* thermal ALD CoSi2 (substrate: CoSi2(110), termination: Co/Si, pulse order: Co(iPr-dad)2, SiH3N(CH3)2), doses: 10 Pa for 2 s then 100 Pa for 10 s, with 5 s purges, iPr-dad: 1,4-diisopropyl-1,4-diazabutadiene: a mean-field microkinetic model on rev-vdW-DF2 (worse than guessing on published processes) (remark: this model missed its lab check; the model has no sink for the precursor's carbon, so any that stays limits growth; no growth of CoSi2, with solid C favoured; that may be false, as this functional puts deposition too far uphill; not yet steady) net Co growth per cycle (100 °C) 0.00 atoms/nm², net Si growth per cycle (100 °C) 0.0089 atoms/nm²